Compound, Symmetry, System, Theory, Remark, Result
Al₄Ca, #139, "(100)-oriented single crystal, current direction [010], completely diffuse boundary scattering at the surfaces", r2SCAN + a Boltzmann size-effect model, not checked against measurements; its bulk resistivity comes from a calculation that missed its lab check, "295 K resistivity of a square nanowire, 5 nm × 5 nm cross-section 43.7 micro-ohm cm; 295 K resistivity of a square nanowire, 10 nm × 10 nm cross-section 30.6 micro-ohm cm; 295 K resistivity of a square nanowire, 20 nm × 20 nm cross-section 24.0 micro-ohm cm"
fluorite-type PtIn₂, -, "grain-boundary-free, perfectly rough surfaces (p = 0), orientationally averaged", RPBE + a Boltzmann size-effect model, not checked against measurements; its bulk resistivity comes from a calculation that missed its lab check, "295 K resistivity of a square nanowire, 5 nm × 5 nm cross-section 26.2 micro-ohm cm; 295 K resistivity of a square nanowire, 10 nm × 10 nm cross-section 16.5 micro-ohm cm; 295 K resistivity of a square nanowire, 20 nm × 20 nm cross-section 11.6 micro-ohm cm; 295 K resistivity of a square nanowire, 50 nm × 50 nm cross-section 8.71 micro-ohm cm"
L21 Ru₂NbAl, -, "(111) surface orientation, in-plane transport direction orthogonal to [101̄], no grain boundaries, purely diffuse surface scattering", r2SCAN + a Boltzmann size-effect model, "not checked against measurements; its bulk resistivity comes from a calculation that missed its lab check; it has a gap in HSE06, so may be no metal", "295 K resistivity of a square nanowire, 5 nm × 5 nm cross-section 509 micro-ohm cm; 295 K resistivity of a square nanowire, 10 nm × 10 nm cross-section 283 micro-ohm cm; 295 K resistivity of a square nanowire, 20 nm × 20 nm cross-section 167 micro-ohm cm"
CaCu₅, #191, "(0001)-oriented single crystal, current direction [112̄0], completely diffuse boundary scattering at the surfaces", r2SCAN + a Boltzmann size-effect model, not checked against measurements; its bulk resistivity comes from a calculation that missed its lab check, "295 K resistivity of a square nanowire, 5 nm × 5 nm cross-section 26.4 micro-ohm cm; 295 K resistivity of a square nanowire, 10 nm × 10 nm cross-section 17.0 micro-ohm cm; 295 K resistivity of a square nanowire, 20 nm × 20 nm cross-section 12.1 micro-ohm cm"
ScRuSi, Pnma, "(101) top surface, current along [010], single crystal with fully diffuse surfaces", r2SCAN + a Boltzmann size-effect model, not checked against measurements; its bulk resistivity comes from a calculation that missed its lab check, "295 K resistivity of a square nanowire, 5 nm × 5 nm cross-section 58.1 micro-ohm cm; 295 K resistivity of a square nanowire, 10 nm × 10 nm cross-section 51.2 micro-ohm cm; 295 K resistivity of a square nanowire, 20 nm × 20 nm cross-section 48.0 micro-ohm cm"
SrPd₅, #191, "(0001)-oriented single crystal, current direction [112̄0], completely diffuse boundary scattering at the surfaces", r2SCAN + a Boltzmann size-effect model, not checked against measurements; its bulk resistivity comes from a calculation that missed its lab check, "295 K resistivity of a square nanowire, 5 nm × 5 nm cross-section 45.3 micro-ohm cm; 295 K resistivity of a square nanowire, 10 nm × 10 nm cross-section 33.6 micro-ohm cm; 295 K resistivity of a square nanowire, 20 nm × 20 nm cross-section 27.6 micro-ohm cm"
NiB, #63, "(111) surface orientation, in-plane transport direction orthogonal to [11̄0], no grain boundaries, purely diffuse surface scattering", r2SCAN + a Boltzmann size-effect model, not checked against measurements; its bulk resistivity comes from a calculation that missed its lab check, "295 K resistivity of a square nanowire, 5 nm × 5 nm cross-section 28.7 micro-ohm cm; 295 K resistivity of a square nanowire, 10 nm × 10 nm cross-section 19.1 micro-ohm cm; 295 K resistivity of a square nanowire, 20 nm × 20 nm cross-section 14.2 micro-ohm cm"
Sc₂RuIn, #123, "(111) surface orientation, in-plane transport direction orthogonal to [11̄0], no grain boundaries, purely diffuse surface scattering", r2SCAN + a Boltzmann size-effect model, not checked against measurements; its bulk resistivity comes from a calculation that missed its lab check, "295 K resistivity of a square nanowire, 5 nm × 5 nm cross-section 29.0 micro-ohm cm; 295 K resistivity of a square nanowire, 10 nm × 10 nm cross-section 19.4 micro-ohm cm; 295 K resistivity of a square nanowire, 20 nm × 20 nm cross-section 14.5 micro-ohm cm"
alpha-NbPd₃, -, "(110)-oriented single crystal, current direction [11̄1], completely diffuse boundary scattering at the surfaces", r2SCAN + a Boltzmann size-effect model, not checked against measurements; its bulk resistivity comes from a calculation that missed its lab check, "295 K resistivity of a square nanowire, 5 nm × 5 nm cross-section 55.7 micro-ohm cm; 295 K resistivity of a square nanowire, 10 nm × 10 nm cross-section 36.3 micro-ohm cm; 295 K resistivity of a square nanowire, 20 nm × 20 nm cross-section 26.3 micro-ohm cm"
YRh₂Si₂, #139, "grain-boundary-free, perfectly rough surfaces (p = 0), orientationally averaged", r2SCAN + a Boltzmann size-effect model, not checked against measurements; its bulk resistivity comes from a calculation that missed its lab check, "295 K resistivity of a square nanowire, 5 nm × 5 nm cross-section 56.8 micro-ohm cm; 295 K resistivity of a square nanowire, 10 nm × 10 nm cross-section 38.9 micro-ohm cm; 295 K resistivity of a square nanowire, 20 nm × 20 nm cross-section 29.7 micro-ohm cm; 295 K resistivity of a square nanowire, 50 nm × 50 nm cross-section 24.2 micro-ohm cm"
Zr₄Al₃, #191, "(101̄1)-oriented single crystal, current direction [1̄21̄0], completely diffuse boundary scattering at the surfaces", r2SCAN + a Boltzmann size-effect model, not checked against measurements; its bulk resistivity comes from a calculation that missed its lab check, "295 K resistivity of a square nanowire, 5 nm × 5 nm cross-section 68.3 micro-ohm cm; 295 K resistivity of a square nanowire, 10 nm × 10 nm cross-section 49.0 micro-ohm cm; 295 K resistivity of a square nanowire, 20 nm × 20 nm cross-section 39.2 micro-ohm cm"
MgAu₂Ga, #194, "grain-boundary-free, perfectly rough surfaces (p = 0), orientationally averaged", RPBE + a Boltzmann size-effect model, not checked against measurements; its bulk resistivity comes from a calculation that missed its lab check, "295 K resistivity of a square nanowire, 5 nm × 5 nm cross-section 54.3 micro-ohm cm; 295 K resistivity of a square nanowire, 10 nm × 10 nm cross-section 34.8 micro-ohm cm; 295 K resistivity of a square nanowire, 20 nm × 20 nm cross-section 24.8 micro-ohm cm; 295 K resistivity of a square nanowire, 50 nm × 50 nm cross-section 18.9 micro-ohm cm"